TbTe (space group Fm-3m) by DFT-PBE (remark: 4f moments left out) -> net spin moment 0.00 μB per atom
PtGaAl (space group I4/mmm, tetragonal) by DFT (r2SCAN) -> calculated band gap 0.00 eV
Li2Ni2F9 (space group P1, triclinic) by r²SCAN+U -> formation energy per atom -2.13 eV per atom
MgMn4O8 (space group Imm2, orthorhombic) by r²SCAN+U -> maximum on-site magnetic moment 3.36 μB, μ_0M 0.00 T, magnetic energy difference ΔE = E_other − E_FM (lowest-energy other order) -3 meV per magnetic atom